Task: estimate the r2SCAN+rVV10 result for AlIrSe₃ (aluminum iridium selenide) (Pnma).
Answer: theoretical band-gap energy 1.47 eV

Q: What does AMSET without the carriers' screening of phonons (r2SCAN's bands fitted to HSE06's, with spin-orbit coupling) give for beta-RuP₄ (temperature: 600, bands: hse06, carriers: holes, doping: 19)?
A: The hole mobility at 600 K (AMSET) is 45 cm²/Vs, the μh (AMSET, 600 K, second-best axis) is 29 cm²/Vs, the polar optical phonon (POP) fraction of intrinsic hole scattering at 600 K is 90 %, the polar optical phonon scattering rate of holes in the pure crystal at 600 K is 41.1 per ps, the μh (p = 10¹⁹ cm⁻³, 600 K, AMSET) is 34 cm²/Vs and the p-type conductivity at p = 10¹⁹ cm⁻³ and 600 K (AMSET) is 54 S/cm.

Task: estimate the r2SCAN result for GeS₂ (I-42d).
Answer: modulus of rigidity (G) 16 GPa and elastic modulus (E) 40 GPa
Experiment gives GeS2 (amorphous) a shear modulus of 6.06 GPa (glass, listed for glass transition range) and a Young's modulus of 20 GPa.

Task: estimate the r2SCAN+rVV10 result for In3AlTi2Se10 (Cm).
Answer: magnetic moment 0.00 μB per atom

Q: What does r2SCAN give for KLa2Mn2O7 (I4/mmm)?
A: The mean absorption cross section per unit volume of a small sphere in water at wavelengths from 400 to 700 nm is 12.7 μm² per μm³.

Q: What does HSEsol give for LuMgHgAuS₄ (P2/m) (remark: without LO-TO splitting)?
A: The top zone-centre optical mode is 415 1/cm.

Q: What does r2SCAN+rVV10 give for the (110) facet of Cu₃GeS₄ (I-42m)?
A: The surface energy per unit area is 0.75 J/m².

Q: What does r2SCAN's bands fitted to HSE06's (with spin-orbit coupling) give for BaMgCdSb2 (Pnma) (temperature: 600, bands: hse06, carriers: electrons, doping: 19)?
A: The Eg used (HSE06+SOC) is 0.74 eV.